DFT results

CuAlBr₄ (copper(I) tetrabromoaluminate) (space group I-4, tetragonal) was studied in HSE06 (remark: doubtful: two programs disagree under PBEsol), where its average nearest-neighbor distance equals 2.345 Å, its unit-cell edge length c equals 10.53 Å and its avg. NN distance at the Al site (4 neighbors) equals 2.317 Å. TiHf₃Se₇Te (space group P3m1, trigonal) (keeping the Hf₃ZrSe₇Te lattice) was studied in r2SCAN+rVV10, where its average nearest-neighbor distance equals 2.667 Å and its avg. NN distance at the Ti site (6 neighbors) equals 2.689 Å. Within r2SCAN, IrSi₂ (space group C2/m, monoclinic) (keeping the IrGe₂ lattice) is found to have an average nearest-neighbor distance of 2.499 Å and a mean radius of the first coordination shell around the silicon site of 2.649 Å. Co₂VSi₃ (space group R3m, rhombohedral) (+1.5% strain along [0001], no Poisson relaxation) was studied in r2SCAN, where its average nearest-neighbor distance equals 2.315 Å, its shortest Si–X distance (X in the first shell) equals 2.316 Å and its d_max from Si to its first coordination shell equals 2.763 Å. Within PBEsol, PtEuGe₃ (space group I4mm, tetragonal) (shear strain of +0.75% between the [100] and [001] directions) is found to have an average nearest-neighbor distance of 2.607 Å, a shortest Eu–X distance (X in the first shell) of 3.244 Å and a d_max from Eu to its first coordination shell of 3.487 Å. C4H4I2ZnN2 (space group C2/c) (on the lattice of C4H4I2HgN2) was studied in rVV10, where its average nearest-neighbor distance equals 1.485 Å and its avg. NN distance at the Zn site (4 neighbors) equals 2.561 Å. ZrPo (space group P6₃/mmc, hexagonal) (+1.5% strain along [1-100], no Poisson relaxation) was studied in r2SCAN, where its average nearest-neighbor distance equals 3.030 Å, its shortest Zr–X distance (X in the first shell) equals 3.030 Å and its d_max from Zr to its first coordination shell equals 3.035 Å. Zn₃HgS₃Te (space group R3m, rhombohedral) (keeping the PbZn₃S₃Te lattice) was studied in r2SCAN, where its average nearest-neighbor distance equals 2.491 Å and its avg. NN distance at the Hg site (4 neighbors) equals 2.800 Å. NiPt₂Co₃Pd₂ (space group I-4m2, tetragonal) (keeping the Fe₂Co₃Pt₂Ni lattice) was studied in PBEsol, where its average nearest-neighbor distance equals 2.547 Å and its avg. NN distance at the Pd site (12 neighbors) equals 2.565 Å. Within r2SCAN+rVV10, GeSnO2I2 (space group P4mm) (on the lattice of GeSnO2Br2) is found to have an average nearest-neighbor distance of 2.452 Å and a mean radius of the first coordination shell around the iodine site of 3.384 Å. ReMoNb₂Se₈ (space group P3m1, trigonal) (keeping the Nb₂MoReS₈ lattice) was studied in r2SCAN+rVV10, where its average nearest-neighbor distance equals 2.523 Å and its avg. NN distance at the Se site (3 neighbors) equals 2.524 Å. Within r2SCAN, ZnNi₂Sc (space group P4/mmm, tetragonal) (keeping the TiNi₂Zn lattice) is found to have an average nearest-neighbor distance of 2.501 Å and an avg. NN distance at the Sc site (14 neighbors) of 2.746 Å.